Computed values

## a-C:H (36 at.% H, C96H54), reaction C-C + HBr → C-Br + H-C of one molecule with one C-C bond, minimum from a search over such bonds
r2SCAN on r2SCAN+rVV10 geometries results
remark: barely checked against measurements; the glass is a bond-switching model; probably about 0.2 eV too low, to judge by coupled cluster on molecules; the molecule may have easier ways to react
ΔE‡ (relative to the separated gas molecule and glass): 0.61 eV